Calculated properties

Formula; Space group; System; Theory; Remark; Largest on-site spin moment [μB]
hexagonal elpasolite GaNaCs2F6; -; strontium-on-cesium substitution (Sr_Cs) (19-fold site), 1-in-8 replacement; B3LYP; doubtful: differences from other cells or methods may come from unequal k-meshes, smearings or other settings; 0.464
orthorhombic Co2RhRb2S4; #69; -; DFT (r2SCAN); -; 1.187
V2TiO5; Cmcm; (010) surface, 9.6 Å film; HSE12; -; 1.633
Tl2ReBr6; C2/m; -; DFT-LDA; not the ground state; 2.160